Computed values

B3 I2 N3 [Pc, monoclinic] was studied in r2SCAN+rVV10, where its net magnetic moment equals 0.00 μB per atom. Within r²SCAN, V13O16 [C2] (element: Li) is found to have a mean binding energy of Li in the voids of 1.58 eV, a mean voltage on filling with Li of 1.58 V, a swelling on filling with Li of 1.0 %, a Li atoms taken up per formula unit of 1 and an energy above rivals once filled with Li of 39 meV per atom. AlPO4 [P-6] was studied in HSE, where its calculated least direct gap equals 6.08 eV. Mg2 Se5 W1 [P2, monoclinic] was studied in r2SCAN+rVV10, where its volume equals 26.2 Å³ per atom. Al1 Au1 Zr1 [F-43m, cubic] was studied in r²SCAN, where its relative energy of the ZrBeSi-type form equals 1 meV per atom. C1 Mg1 N2 [R-3m, rhombohedral] was studied in r2SCAN+rVV10, where its bulk modulus equals 109 GPa. Within r²SCAN, Ca4 O5 V1 [C2/m, monoclinic] is found to have a gain of a spin spiral over the lowest collinear order of 0.0 meV per magnetic atom, an angle from collinear of the spiral's nearest spins that turn of 0.00 ° and a twist of the spin spiral of 0 ° per nm. Ca1 Nb2 O8 Th1 [C2, monoclinic] was studied in G₀W₀@r2SCAN, before the exciton, where its calculated band gap by G0W0, before the exciton equals 5.76 eV. Within r2SCAN+U, Ge1 Mn2 O6 W1 [P-1, triclinic] is found to have a shear modulus of 55 GPa and a Young's modulus of 147 GPa. Within r2SCAN+U, O5 Si2 Ti1 [Immm, orthorhombic] is found to have a volume of 13.6 Å³ per atom. Ga1 O4 Ta1 [I4₁/a, tetragonal] was studied in r²SCAN, where its density equals 8.74 g/cm³ and its cohesive energy equals 6.35 eV/atom. Ag1 Ca1 Te2 [P2₁, monoclinic] was studied in r²SCAN, where its volume equals 31.0 Å³ per atom.